First-principles data

Crystal  Space group  Functional  ΔHf [eV per atom]
ScV2N2Br  P-6m2  PW91  -1.19